HfSi2 (Cmcm, #63), 0.2 at.% Hf-rich | PBEsol + dilute-defect thermodynamics (remark: the same calculation in r2SCAN missed its lab check on diffusion in compounds; a lower path may exist) | effective activation energy at 300 °C of diffusion by the Hf vacancy, formation plus migration (along c) 7.94 eV | effective activation energy at 300 °C of diffusion by the Si antisite-vacancy pair, formation plus migration (along c) 10.39 eV | effective activation energy at 300 °C of diffusion by the divacancy, formation plus migration (along c) 4.91 eV | effective activation energy at 300 °C of diffusion by the Hf interstitial, formation plus migration (along c) 5.66 eV
Hf2Si (I4/mcm, #140), 0.2 at.% Hf-rich | PBEsol + dilute-defect thermodynamics (remark: the same calculation in r2SCAN missed its lab check on diffusion in compounds) | effective activation energy at 300 °C of diffusion by the Hf vacancy, formation plus migration (in the basal plane) 6.88 eV